DFT results

- β-Ga₂O₃, gallium-site iron paired with oxygen-site carbon, charge +1, spin 2, on the Ga site with 6 O at a mean 2.00 Å and the O site with 3 Ga at a mean 1.87 Å, about Cs symmetry, nucleus: Ga with 3 O at 1.83 to 1.90 Å and 1 C at 1.99 Å, 3.32 Å from the atom with the most spin, mean of 2 alike: DD-PBE0 on HSE06 geometries (remark: may be spin-contaminated; the isotropic part lacks core polarization) gallium-69 contact hyperfine constant 11.0 MHz, axial hyperfine coupling constant b of ⁶⁹Ga (with A∥ = a + 2b) -1.88 MHz
- GaN, tungsten interstitial defect, charge +1, spin 1/2, about Cs symmetry, nucleus: Ga with 4 N at 1.93 to 1.95 Å, 4.96 Å from the atom with the most spin, mean of 2 alike: DD-PBE0 on HSE06 geometries (remark: the isotropic part lacks core polarization) gallium-69 contact hyperfine constant 9.31 MHz, axial hyperfine coupling constant b of ⁶⁹Ga (with A∥ = a + 2b) 0.80 MHz